harmonic transition-state theory on RPBE//rev-vdW-DF2 run on HCHO(ads) → HCO(ads) + H(ads) on the Ru(10-15) surface finished: log10 of the forward rate constant in s⁻¹ at 200 °C = 11.4, log10 of the forward rate constant in s⁻¹ at 300 °C = 11.7, log10 of the forward rate constant in s⁻¹ at 400 °C = 11.9, log10 k_b (s⁻¹ per site, unit coverages) at 300 °C = 9.2, common logarithm of the reaction probability per molecule striking the surface from the gas at 300 °C = 0.0
harmonic transition-state theory on RPBE//rev-vdW-DF2 run on Mo(OH)Cl4(ads) → MoOCl4(ads) + H(ads) on the Mo(111) surface (remark: only an estimate, as no saddle converged; a reactant or product has no intact minimum; further bonds break past the saddle) finished: log10 of the forward rate constant in s⁻¹ at 200 °C = 0.5, log10 of the forward rate constant in s⁻¹ at 300 °C = 2.6, log10 of the forward rate constant in s⁻¹ at 400 °C = 4.1